Calculated properties

HSE06 run on FeGe2F6 in P-1, (001)-plane biaxial strain: -1% finished: calculated E_gap = 3.3 eV
HSE06 run on Ba2ScBiZr2O9 in Cmmm finished: calculated E_gap = 3.2 eV
HSE06 run on WSnSSe3 in Cm finished: calculated E_gap = 0.0 eV
HSE06+D3(BJ) run on gallia (Ga2O3) in Pnma, uniaxially strained by +2.25% along [100] finished: calculated E_gap = 3.3 eV; vs measured: unstrained Ga2O3 (β, monoclinic): band gap 4.8 eV (approximate)